Within PBEsol, Y$_2$Lu$_2$S$_3$O$_3$ (space group C2) (remark: doubtful: it includes the strain energy of another functional's geometry) is found to have an alloy formation enthalpy from the R32 parent compounds YLuO$_3$ and YLuS$_3$ of 121.3 meV per atom.